Simulation summary

the reaction Rh(EtCp)(cod)* → Rh(cyclo[CH2CH2CHCHCH2CHCHCH])(EtCp)* + H* on Rh(211), cod: 1,5-cyclooctadiene / r²SCAN+rVV10//rev-vdW-DF2 (remark: the same calculation in rev-vdW-DF2 missed its lab check; an adsorbate's ring lies on the surface, and has nearly left its metal; the slab's lower magnetic state isn't used) / activation barrier relative to the adsorbed reactant: 0.53 eV
reaction Co(iPr-amd)2* → Co(iPr-amd)* + iPr-amd* on Si-terminated CoSi2(111) precovered with 4.0 CH3 per nm², 1.49 nm² cell, iPr-amd: N,N'-diisopropylacetamidinate / r²SCAN+rVV10//rev-vdW-DF2 (remark: the same calculation in rev-vdW-DF2 missed its lab check on clean surfaces' barriers; the surface itself rearranges; the program warned about an electronic state; a lower path may have been missed; DFT didn't follow the whole path; may be bound too weakly, as this method favours another spin) / activation barrier relative to the adsorbed reactant: 1.16 eV / Ea,app (from the gas-phase reactant): 0.22 eV
elementary step CH3OH* → CH3* + OH* on Mo(321) at an F precoverage of 10.8 nm⁻², supercell area of 1.11 nm² / optB88-vdW//rev-vdW-DF2 (remark: the same calculation in rev-vdW-DF2 missed its lab check on clean surfaces' barriers; a structure isn't fully relaxed) / activation barrier relative to the adsorbed reactant: 1.10 eV / Ea,rev (from separately adsorbed products): 1.97 eV / Ea,app (from the gas-phase reactant): 0.39 eV / ΔΔE_TS (covered − clean, each vs. gas phase): 0.71 eV
reaction Ru(cyclo[CCHCHCHCHCH])(chd)* → Ru(chd)* + cyclo[CCHCHCHCHCH]* on Al/Ru-terminated RuAl(110), chd: 1,3-cyclohexadiene / RPBE//rev-vdW-DF2 (remark: an adsorbate's ring lies on the surface, and has nearly left its metal) / activation barrier relative to the adsorbed reactant: 1.21 eV
Al(C2H5)3* → Al(C2H5)2* + C2H5* on acac-precovered (1.2 nm⁻²) Al/Ni-terminated NiAl(110), 1.64 nm² cell, acac: acetylacetonate / RPBE//rev-vdW-DF2 (remark: the reactant is unbound in this method, so this means little) / activation barrier relative to the adsorbed reactant: 0.26 eV
dissociation of adsorbed RuOF4 into adsorbed RuF4 and O on B-precovered Ru(0001) (23.6 B atoms per nm²), supercell area of 1.02 nm² / optB88-vdW//rev-vdW-DF2 (remark: the same calculation in rev-vdW-DF2 missed its lab check on clean surfaces' barriers; it may split as it lands; the layer has a lower arrangement that the search missed; the surface itself rearranges; the layer rearranges into a higher form than its reference, and a lower one may exist; the search may have missed a lower arrangement of the layer; further bonds break past the saddle) / activation barrier relative to the adsorbed reactant: 0.21 eV
the reaction Si2H6* → SiH3SiH2* + H* on Si-terminated NiSi2(111) precovered with 1.7 PF3 per nm², 1.15 nm² cell / rev-vdW-DF2 (remark: this method missed its lab check on clean surfaces' barriers) / activation barrier relative to the adsorbed reactant: 0.54 eV / Ea,app (from the gas-phase reactant): 0.12 eV / ΔΔE_TS (covered − clean, each vs. gas phase): -0.07 eV
dissociation of adsorbed Al(CH3CH(CH2)CH3)3F into adsorbed Al(CH3CH(CH2)CH3)3 and adsorbed F on Al-terminated D0₂₃-ZrAl3(110) / optB88-vdW//rev-vdW-DF2 (remark: the same calculation in rev-vdW-DF2 missed its lab check; only an estimate, as no saddle converged; a reactant or product has no intact minimum) / activation barrier relative to the adsorbed reactant: 0.81 eV